DFT results

crystal  case  method  remark  result
hydrogenated amorphous silicon carbide (SiC:H) with 42% H (modelled as Si40C44H60)  reaction Si-H + H2S → Si-SH + H2 of one molecule with one Si-H bond, at one 1.5 Å bond picked for a low transition state, with the attacked Si bonded to 1 H and 3 C, and the leaving H to 1 Si, with the molecule beside it, before it reacts  r2SCAN+rVV10  the glass is a bond-switching model  net atomic charge on the attacked Si (Bader) 2.71 e; Bader effective charge of the departing H atom -0.68 e; Bader charge on the S atom of the molecule 0.04 e; AIM charge on the hydrogen atom being transferred -0.02 e
organosilicate glass (SiCOH) with CH3/Si = 1/3 (Si30C10O55H30 model)  reaction Si-O + H2S → Si-SH + H-O of one molecule with one Si-O bond, at one typical 1.6 Å bond of the attacked SiO4 unit, leaving O shared by 2 Si with a bond angle of 145°, molecule adjacent prior to reaction  r2SCAN+rVV10  the glass is a bond-switching model  net atomic charge on the attacked Si (Bader) 3.27 e; Bader effective charge of the departing O atom -1.63 e; Bader charge on the S atom of the molecule 0.08 e; AIM charge on the hydrogen atom being transferred -0.03 e